We ran DD-PBE0 on the fluorine-on-oxygen substitutional defect in InGaZnO$_{4}$ (amorphous, 270 K/ps cooling) (parent site O, CN = 3: Ga (1.82 Å), In (2.13 Å), In (2.18 Å)) (remark: a learned potential made the glass; not checked against measurements; one site in one model) and found that its incorporation energy of ½F$_{2}$ into the O vacancy (initial charge 0, final charge +1, Fermi energy at the CBM, negative if exothermic) is -4.01 eV and its incorporation energy of ½F$_{2}$ into the O vacancy (initial charge +2, final charge +1, Fermi energy at the CBM, negative if exothermic) is -5.14 eV.
We ran HSE06 (relaxed in HSE06) on N on O's site in amorphous In-Zn oxide (In:Zn = 2:1) (at an O site originally bonded to Zn at 2.09 Å, In at 2.15 Å, In at 2.17 Å, In at 2.21 Å) (remark: a learned potential made the glass; not checked against measurements, and a related check on crystals missed; one site in one model; the glass itself moved as HSE06 relaxed it) and found that its incorporation energy of ½N$_{2}$ into the O vacancy (initial charge +2, final charge -1, Fermi energy at the CBM, negative if exothermic) is 1.23 eV.
When N on O's site in amorphous In-Ga oxide (In:Ga = 3:1) (at an O site originally bonded to In at 2.15 Å, In at 2.16 Å, In at 2.17 Å, In at 2.21 Å) is calculated with HISS (remark: a learned potential made the glass; not checked against measurements, and a related check on crystals missed; one site in one model), the incorporation energy of ½N$_{2}$ into the O vacancy (initial charge 0, final charge -1, Fermi energy at the CBM, negative if exothermic) is -0.89 eV and the incorporation energy of ½N$_{2}$ into the O vacancy (initial charge +2, final charge -1, Fermi energy at the CBM, negative if exothermic) is -1.51 eV.
When F on O's site in amorphous In-Zn oxide (In:Zn = 1:5) (at an O site originally bonded to Zn at 1.96 Å, Zn at 1.99 Å, Zn at 2.01 Å, Zn at 2.09 Å) is calculated with DD-PBE0 (remark: a learned potential made the glass; not checked against measurements; one site in one model), the incorporation energy of ½F$_{2}$ into the O vacancy (initial charge 0, final charge +1, Fermi energy at the CBM, negative if exothermic) is -4.14 eV and the incorporation energy of ½F$_{2}$ into the O vacancy (initial charge +2, final charge +1, Fermi energy at the CBM, negative if exothermic) is -4.18 eV.